Calculated properties

HSE06 on r²SCAN geometries predicts that an O atom (bonded to 2 Ga and 1 Zn at 1.87 to 1.96 Å) in amorphous InGaZnO4 (quenched sample no. 8, free of defects) (remark: such values missed their lab check; a learned potential made the glass) has a ¹⁷O QCC (C_Q) of 5.17 MHz.